Calculated properties

Formula & Symmetry & System & Method & Result \\
\hline
HfSn$_2$ & P6$_4$22, #181 & - & vdW-DF-cx & DOS near E$_F$ (about ±0.2 eV) 0.396 states/eV per atom \\
ZrSe3 & P21/m & +1% biaxial strain in the (001) plane & r2SCAN-L & strong-absorption onset (α = 10 μm⁻¹) 1.657 eV; reflectance at 589 nm 32.48 %; refractive index at a wavelength of 589 nm 3.549; imaginary part of the refractive index at 589 nm 0.577; refractive index at a wavelength of 193 nm 1.182; imaginary part of the refractive index at 193 nm 2.083 \\
KHCO$_3$ & P$\bar{1}$, #2 & - & DFT-PBEsol & formation enthalpy -1.63 eV atom⁻¹ \\
Ba$_4$Nb$_2$O$_9$ & P6$_3$/m, #176 & - & DFT-r2SCAN & formation enthalpy -3.20 eV atom⁻¹ \\